Computed values

With r²SCAN+rVV10, we obtain for Ac2IrBr (R-3m) an Ac-site V_zz of -1.31 ×10²¹ V/m², an Ir-site V_zz of -11.9 ×10²¹ V/m², an EFG asymmetry parameter η at the Ir site of 0.00, a magnitude of C_Q(Ir) of 234 MHz and a highest zero-field quadrupole resonance frequency of the Ir nuclei of 117 MHz.